Q: What does B2GP-PLYP-D3(BJ)//ωB97X-D3(BJ) give for the gas-phase dissociative electron attachment e⁻ + AsH2(OEt) → AsH(OEt)⁻ + H (remark: not checked against measurements)?
A: The thermochemical threshold at 0 K is 1.93 eV.